Q: What does DFT (PBEsol) give for the band of the bend of OH bonded to Ga and In (the highest in wavenumber of 4 such; one mode per cell) at the reacting site before the step O-SiH2(NEt2)* + H2O → O-SiH2(OH)* + HNEt2 (earlier: SiH2(NEt2)2 binds at O-H and loses NEt2 as HNEt2) on a-InGaZnO₄ with 6.9 surface OH sites per nm² (in-plane cell area of 1.2 nm²) (remark: such values missed their lab check in r2SCAN+rVV10; one small patch, and a learned potential made the glass)?
A: The harmonic vibrational frequency is 1156 cm^-1.

Q: What does r2SCAN meta-GGA give for the N_O-Mg_Zr complex in m-O₂Zr (charge 0, at a 3-fold site of O, C1 symmetry, local vibrational mode: the only one, mainly a stretch of O-N) (remark: its lab check passed, but had no case like this)?
A: The harmonic frequency is 1044 cm^-1, the localised-mode wavenumber in the harmonic approximation for ¹⁵N rather than ¹⁴N on the defect's N site is 1024 cm^-1 and the harmonic vibrational frequency with ¹⁸O substituted for ¹⁶O at an O site 1.38 Å from the defect N atom is 1018 cm^-1.

Task: estimate the rev-vdW-DF2 result for the band of the in-plane vibration of H bonded to three Mo (mixed with the up-and-down vibration of H bonded to three Mo; the lower in wavenumber of 2 such; one mode per cell) at the reacting site before the step Et* + H* → C2H6 (earlier: C2H6 dissociates at a bond to H) on Mo(110) with no preadsorbed species (in-plane cell area of 1.1 nm²) (remark: such values missed their lab check in r2SCAN+rVV10).
Answer: harmonic vibrational frequency 793 cm^-1

Q: What does DFT (PBEsol) give for the V_S-N_S complex in tungstenite (S₂W) in P6₃/mmc, #194 (2H polytype, at the measured lattice, charge +1, C3v symmetry, local vibrational mode: the highest of 2, 2-fold degenerate)?
A: The harmonic frequency is 730 cm^-1.

Q: What does rev-vdW-DF2 give for the band of the O-H stretch of weakly hydrogen-bonded OH bonded to Si (one mode per cell) at the reacting site before the step O-H* + SiMe3(NMe2) → O-SiMe3* + HNMe2 on α-quartz SiO₂(101̄0) with a vicinal OH density of 7.6 per nm² (in-plane cell area of 1.3 nm²) (remark: such values missed their lab check in r2SCAN+rVV10)?
A: The harmonic vibrational frequency is 3468 cm^-1.

Q: What does r²SCAN+rVV10 give for the band of the C-O stretch of CO bonded to Al (mixed with the C-O stretch of CO bonded to Ru; one mode per cell) at the reacting site after the step Ru(dmbd)(CO)3 → Ru(dmbd)(CO)2* + CO* (dmbd = 2,3-dimethylbutadiene) on Al(111) with no preadsorbed species (in-plane cell area of 1.1 nm²) (remark: such values missed their lab check in r2SCAN+rVV10; the product may have lower forms)?
A: The harmonic vibrational frequency is 1980 cm^-1 and the vibrational wavenumber in the harmonic approximation with hydrogen exchanged for deuterium is 1980 cm^-1.

Task: estimate the DFT (PBEsol) result for the band of the antisymmetric C-H stretch of CH3 bonded to C (12 modes per cell) at the reacting site after the step Si-H* + Mo(NtBu)2(NMe2)2 → Si-Mo(NtBu)2(NMe2)* + HNMe2 on H-passivated Si(100)-2×1 surface made up of H–Si–Si–H dimers (in-plane cell area of 1.2 nm²) (remark: the product may have lower forms).
Answer: intensity-weighted mean harmonic frequency 3034 cm^-1

Q: What does r²SCAN+rVV10 give for the band of the bend of GeH bonded to B and two Ge (mixed with the Ge-B stretch of BH2 bonded to two Ge; skeletal bend at GeH bonded to B and two Ge; the lower in wavenumber of 2 such; one mode per cell) at the reacting site after the step BH3(g) → BH2* + H* (at the two atoms of one dimer (bare Ge and bare Ge)) on clean, 2×1-reconstructed (001) face of germanium (in-plane cell area of 2.6 nm²) (remark: other bonds also changed, which the equation doesn't show; the product may have lower forms)?
A: The harmonic vibrational frequency is 495 cm^-1.

Task: estimate the r2SCAN meta-GGA result for the V_N-P_N complex in wurtzite GaN in P6₃mc, #186 (charge 0, Cs symmetry, local vibrational mode: the 3rd highest of 3, in a phonon gap) (remark: its lab check passed, but had no case like this).
Answer: harmonic frequency 449 cm^-1

Task: estimate the r2SCAN meta-GGA result for the Hᵢ-V_As complex in zinc-blende AsGa (charge 0, Cs symmetry, local vibrational mode: the 3rd highest of 3, a bend or wag of H across its bond to Ga) (remark: the cell may be too small).
Answer: harmonic frequency 494 cm^-1, harmonic vibrational frequency (64-site supercell, single k-point) 480 cm^-1 and wavenumber ν̃ in the harmonic approximation for ²H on the defect's H site 357 cm^-1

Task: estimate the r2SCAN meta-GGA result for the Si_In-N_P complex in zinc-blende InP in F4̄3m, #216 (charge +1, C3v symmetry, local vibrational mode: the highest of 6, mainly a stretch of Si-N).
Answer: harmonic frequency 629 cm^-1, harmonic vibrational frequency (64-site supercell, single k-point) 635 cm^-1, wavenumber ν̃ in the harmonic approximation (Si-30 replacing Si-28 on the defect's Si site) 623 cm^-1 and localised-mode wavenumber in the harmonic approximation for ¹⁵N rather than ¹⁴N on the defect's N site 615 cm^-1

Task: estimate the DFT (PBEsol) result for the band of the Si-N stretch of NH2 bonded to Si (one mode per cell) at the reacting site after the step N-H* + SiMe2(NMe2)2 → N-SiMe(NMe2)2* + CH4 on β-Si₃N₄(0001) surface terminated with 6.0 NH₂ and 6.0 NH per nm² (in-plane cell area of 1.5 nm²) (remark: such values missed their lab check in r2SCAN+rVV10; the product may have lower forms).
Answer: harmonic vibrational frequency 836 cm^-1

Q: What does PBEsol at r²SCAN's lattice give for the N_O-Al_Y complex in bixbyite O₃Y₂ (charge +3, C1 symmetry, local vibrational mode: the 2nd highest of 6) (remark: its lab check passed, but had no case like this)?
A: The harmonic frequency is 733 cm^-1.

Q: What does r²SCAN+rVV10 give for the band of the bend of OH bonded to three La (one mode per cell) at the reacting site after the step O-H* + SiMe3(NMe2) → O-SiMe3* + HNMe2 on hydroxylated (0001) surface of hexagonal La₂O₃ with 10.0 OH groups per square nanometer (in-plane cell area of 1.2 nm²) (remark: such values missed their lab check in r2SCAN+rVV10; one of several forms of this termination; the product may have lower forms)?
A: The harmonic vibrational frequency is 500 cm^-1.

Task: estimate the r2SCAN meta-GGA result for the O_C-Al_C complex in cubic diamond (C) (charge -2, C1 symmetry, local vibrational mode: the only one, mainly a stretch of C-O).
Answer: harmonic frequency 1549 cm^-1, harmonic frequency ω with the defect oxygen atom labeled as ¹⁸O instead of ¹⁶O 1509 cm^-1 and harmonic LVM frequency ω with ¹³C instead of ¹²C at one C neighbor 1.28 Å from the defect O atom 1521 cm^-1

Task: estimate the rev-vdW-DF2 result for the band of the rock of CH3 bonded to Si (mixed with the antisymmetric Si-C stretch of CH3 bonded to Si; the 2nd highest in wavenumber of 3 such; 2 modes per cell) at the reacting site after the step SiMe3(NMe2) → SiMe3* + NMe2* on Ru(0001), with a quarter layer of O in hcp hollows (2×2) (in-plane cell area of 1.0 nm²) (remark: such values missed their lab check in r2SCAN+rVV10; the product may have lower forms).
Answer: intensity-weighted mean harmonic frequency 742 cm^-1

Q: What does HSE06 at r²SCAN's lattice give for the S_O-Cu_Zn complex in wurtzite OZn in P6₃mc, #186 (charge +2, C1 symmetry, local vibrational mode: the 2nd highest of 3 found about its light atoms, in a phonon gap) (remark: its lab check passed, but had no case like this)?
A: The harmonic frequency is 300 cm^-1.

Q: What does RPBE at r²SCAN's lattice give for the Ti_Hf-Si_Hf complex in monoclinic HfO₂ (charge -1, C1 symmetry, local vibrational mode: the 2nd highest of 3, mainly a stretch of O-Si) (remark: its lab check passed, but had no case like this)?
A: The harmonic frequency is 852 cm^-1.

Q: What does DFT (PBEsol) give for the band of the bend of OH bonded to two Al (the 3rd highest in wavenumber of 3 such; 2 modes per cell) at the reacting site after the step O-H* + SiPh(OMe)3 → O-SiPh(OMe)2* + MeOH on hydroxylated α-Al2O3(0001), with 15.3 bridging OH per nm² (1.4 nm² cell) (remark: such values missed their lab check in r2SCAN+rVV10; the product may have lower forms)?
A: The intensity-weighted mean harmonic frequency is 843 cm^-1.

Q: What does r²SCAN+rVV10 give for a loss peak (mostly the O-C stretch of CH3 bonded to O) in the infrared difference spectrum (after less before, reacting groups only, field normal to the surface, 20 cm-1 line width) of the step OMe* → O* + CH3* (earlier: OMe is adsorbed alone) on bare Rh(111) (1.0 nm² cell) (remark: such values missed their lab check in r2SCAN+rVV10; the product may have lower forms)?
A: The harmonic vibrational frequency is 1010 cm^-1.

Task: estimate the DFT (PBEsol) result for the band of the symmetric C-H stretch of CH3 bonded to Si (3 modes per cell) at the reacting site before the step SiMe3* → SiMe2* + Me* (earlier: SiMe3(NMe2) dissociates at its bond to NMe2) on Ir(111) with no preadsorbed species (in-plane cell area of 1.0 nm²) (remark: such values missed their lab check in r2SCAN+rVV10).
Answer: intensity-weighted mean harmonic frequency 2919 cm^-1

Task: estimate the RPBE at r²SCAN's lattice result for the Te_As-Be_Ga complex in CuAu-I ordered As₂GaIn in P4̄m2, #115 (In and Ga in alternate (001) planes (the real alloy is mostly random), charge 0, Cs symmetry, local vibrational mode: the 3rd highest of 3).
Answer: harmonic vibrational frequency (64-site supercell, single k-point) 401 cm^-1

Task: estimate the PBEsol at r²SCAN's lattice result for N on Se's site next to a vacancy of Zn in zinc-blende ZnSe in F-43m (charge -2, C3v symmetry, local vibrational mode: the highest of 2, 2-fold degenerate).
Answer: harmonic vibrational frequency (64-site supercell, single k-point) 566 cm^-1

Task: estimate the r2SCAN meta-GGA result for the La_Zr-C_O complex in HfO₄Zr in Pc, #7 (polar orthorhombic phase, Hf and Zr in alternate (001) planes, charge -1, at a 4-fold site of O, C1 symmetry, local vibrational mode: the only one, an asymmetric Hf-C-Zr stretch) (remark: its lab check passed, but had no case like this).
Answer: harmonic frequency 866 cm^-1 and harmonic frequency with ¹³C substituted for ¹²C at the defect C atom 837 cm^-1